{"formula": "GaAs", "sg": "Fm-3m", "case": "on the lattice of InAs", "xc": "rSCAN", "electronic density of states near the Fermi level (within about 0.2 eV) [states/eV per atom]": 0.667, "mean Fermi velocity ⟨vF⟩ [10⁵ m/s]": 8.354}